Computed values

HSE06-D3(BJ)//r²SCAN+rVV10 gives the reaction O-Zr(NEtMe)3* + O3 → O-Zr(NEtMe)2(NMeCHMe-OOOH)* (oxidant's insertion; following O-H* + Zr(NEtMe)4 → O-Zr(NEtMe)3* + HNEtMe; the grafted Zr is bonded to one O and one OH of the surface) on hydroxylated (101) surface of α-cristobalite SiO2, 4.9 OH nm⁻², all single silanols (in-plane supercell area 1.63 nm²) (remark: not checked against measurements; a higher saddle may lie on the way; a spin crossing wasn't calculated; an electron probably moves on adsorption; its electronic state is in doubt; one determinant describes ozone poorly; the surface has already gained unpaired spins) an E_a from the adsorbed state of 0.46 eV.